Relaxed structures from a DFT study of the gas-phase ligand exchange TaBr5 + BCl3 → TaBr4Cl + BBrCl2

They can include metastable forms and fragments. Learned potentials proposed many of the starting structures.

An intermediate (1 B, 5 Br, 3 Cl and 1 Ta atoms, singlet), relaxed in ωB97X-D3(BJ):
10
pbc="F F F"
Ta 1.347 -0.289 -0.067
Br 1.514 2.142 0.161
Br 0.62 -2.62 -0.269
Br -0.64 -0.073 1.694
Br 2.952 -0.748 1.652
Br 2.612 -0.341 -2.111
Cl -0.768 0.229 -1.426
B -1.955 0.414 0.09
Cl -2.452 2.11 0.263
Cl -3.228 -0.822 0.012
